First-principles data

Within the study of doping limits (r2SCAN, against HSE06's band edges), rock-salt SrO (Fm-3m) is found to have a p-type pinning energy relative to the VBM of 0.19 eV and an n-type Fermi-level pinning position below the conduction band edge of -0.35 eV.

rhombohedral ordered InGeTe₀.₅Se₀.₅ (R3m) was studied in the study of doping limits (r2SCAN+rVV10, against HSE06's band edges), where its p-type pinning energy relative to the VBM equals -0.53 eV and its n-type Fermi-level pinning position below the conduction band edge equals -0.68 eV.